{"formula": "LaNbAsO", "sg": "P4/nmm", "xc": "r²SCAN", "cell volume per atom [A^3/atom]": 20}
{"formula": "Ba4PtSeBr2", "sg": "P2/m", "xc": "r2SCAN+rVV10", "N_5d(EF) of Ba in states/(eV·Ba atom)": 0.59, "N_5d(EF) of Pt in states/(eV·Pt atom)": 0.052, "N_4p(EF) of Se in states/(eV·Se atom)": 0.041, "N_4p(EF) of Br in states/(eV·Br atom)": 0.034}
{"formula": "LiTl", "sg": "Cmce", "xc": "r²SCAN", "L* (CIELAB colour)": 88, "a* value": 0.00, "CIELAB yellow-blue coordinate b*": -1, "C*": 1}
{"formula": "La4GeBiSe2", "sg": "P2/m", "xc": "r2SCAN+rVV10", "L* (CIELAB colour)": 63, "a* value": -1, "CIELAB yellow-blue coordinate b*": -3, "C*": 3}
{"formula": "RbBiIn2Br6", "sg": "R3", "xc": "r2SCAN+rVV10 shifted to the HSE06 gap", "n(0)": 2.11, "high-frequency dielectric constant": 4.47, "n at 589 nm": 2.24, "long-wavelength birefringence": 0.025, "birefringence at a wavelength of 589 nm": 0.028, "Abbe's number": 12}
{"formula": "MgZnMn4S8", "sg": "C2/m", "xc": "r²SCAN", "N_3d(EF) of Zn in states/(eV·Zn atom)": 0.006, "N_3d(EF) of Mn in states/(eV·Mn atom)": 0.096, "N_3p(EF) of S in states/(eV·S atom)": 0.072}
{"formula": "Hf3Mn2Ga", "sg": "P4/mmm", "xc": "r²SCAN", "number of electrons in occupied 5d states per Hf atom": 3.1, "normalized first moment of the occupied Hf 5d projected density of states about EF [eV]": -2.01, "number of electrons in occupied 3d states per Mn atom": 6.0, "normalized first moment of the occupied Mn 3d projected density of states about EF [eV]": -1.11, "number of electrons in occupied 4s states per Ga atom": 1.1, "normalized first moment of the occupied Ga 4s projected density of states about EF [eV]": -6.95}
{"formula": "Ba3Cu2Al9", "sg": "Immm", "xc": "r²SCAN", "average volume of barium atoms by Bader partitioning [Å3]": 28.7, "average volume of copper atoms by Bader partitioning [Å3]": 24.2, "average volume of aluminum atoms by Bader partitioning [Å3]": 21.5}